DFT results

When a Zn atom (bonded to 5 O; 3.22 Å from the defect) at an O vacancy holding one H (charge +1; as H on metal; the missing O was bonded to 2 Ga and 1 Zn; nearest metals Ga at 1.8 Å, Zn at 2.0 Å, Ga at 2.8 Å, Zn at 3.2 Å and In at 3.3 Å) in amorphous InGaZnO4 is calculated with LAK on r2SCAN geometries (remark: such values missed their lab check; a learned potential made the glass), the quadrupole coupling C_Q of ⁶⁷Zn is -22.6 MHz.